Task: estimate the PET-OMat-S (machine-learned potential) result for Ni5Mn in Imm2 (remark: not the ground state).
Answer: isotropic shear modulus μ (Hill approximation) 76.16 GPa, Young's modulus (Voigt–Reuss–Hill average) 183.4 GPa, highest phonon frequency at q = 0 for the cell used in the calculation 287.8 1/cm, Hill-averaged Poisson ratio 0.204, aggregate compressional wave velocity V_P 4.857 km s⁻¹ and polycrystalline shear wave velocity 2.961 km s⁻¹

Task: estimate the rev-vdW-DF2 result for Zr2HfS2Se4 in P3m1.
Answer: isotropic shear modulus μ (Hill approximation) 24.47 GPa, Young's modulus (Voigt–Reuss–Hill average) 59.45 GPa, c11 117.9 GPa, c12 23.36 GPa and c13 9.12 GPa

Task: estimate the PET-OMat-S (machine-learned potential) result for Mn2Ir3Ge in P63/mmc (remark: not the ground state).
Answer: isotropic shear modulus μ (Hill approximation) 48.20 GPa, Young's modulus (Voigt–Reuss–Hill average) 133.6 GPa, c11 293.3 GPa, c12 152.4 GPa, c13 128.2 GPa and c33 359.1 GPa

Task: estimate the PET-OMAD-S (machine-learned potential) result for Cu2Ca2AsSb in Ama2.
Answer: isotropic shear modulus μ (Hill approximation) 39.28 GPa, Young's modulus (Voigt–Reuss–Hill average) 96.73 GPa, highest phonon frequency at q = 0 for the cell used in the calculation 232.7 1/cm, relative energy vs. P-6m2 ordering -7.774 meV atom⁻¹, Hill-averaged Poisson ratio 0.231 and aggregate compressional wave velocity V_P 4.588 km s⁻¹